First-principles data

As2 La6 S3 Se1 (C2/m, monoclinic) | r2SCAN+rVV10 | width of hyperbolic range 0.00 eV | mean interband ε2 from 800 to 2500 nm 3.7
Au4 Ca3 Ge4 (Immm, orthorhombic) | DFT (r2SCAN) | width of hyperbolic range 0.00 eV | mean interband ε2 from 800 to 2500 nm 27
ScPd3Ga3 (R-3) | DFT (r2SCAN) | width of hyperbolic range 0.00 eV | mean interband ε2 from 800 to 2500 nm 38
B2 O6 Sr1 Y1 (R-3, rhombohedral) | DFT (r2SCAN) | width of hyperbolic range 0.03 eV | mean interband ε2 from 800 to 2500 nm 2.1
Au4 Ba1 In6 (P-6m2, hexagonal) | DFT (r2SCAN) | width of hyperbolic range 0.00 eV | mean interband ε2 from 800 to 2500 nm 71
Ca2CuAg (P4/mmm) | DFT (r2SCAN) | width of hyperbolic range 0.00 eV | mean interband ε2 from 800 to 2500 nm 4.8
Ge1 Pt2 Sn1 Sr1 (P4/nmm, tetragonal) | DFT (r2SCAN) | width of hyperbolic range 0.00 eV | mean interband ε2 from 800 to 2500 nm 32
Y2MgAl2 (P4/mbm) | DFT (r2SCAN) | width of hyperbolic range 0.00 eV | mean interband ε2 from 800 to 2500 nm 36
La8 O1 P3 Te4 (R-3m, rhombohedral) | r2SCAN+rVV10 | width of hyperbolic range 0.00 eV | mean interband ε2 from 800 to 2500 nm 13
Ag2 Cu1 Sc1 (I-4m2, tetragonal) | DFT (r2SCAN) | width of hyperbolic range 0.00 eV | mean interband ε2 from 800 to 2500 nm 34
Pt1 Zn3 Zr4 (Pmm2, orthorhombic) | DFT (r2SCAN) | width of hyperbolic range 0.00 eV | mean interband ε2 from 800 to 2500 nm 42
Co2 Hf2 Ta1 (Immm, orthorhombic) | DFT (r2SCAN) | width of hyperbolic range 0.00 eV | mean interband ε2 from 800 to 2500 nm 45